{"formula": "Li2NiMn3O8", "sg": "R-3m", "case": "-0.5% biaxial strain in the (0001) plane", "xc": "DFT (PBE)", "remark": "not the ground state", "lattice strain perpendicular to the (0001) planes [%]": 0.337}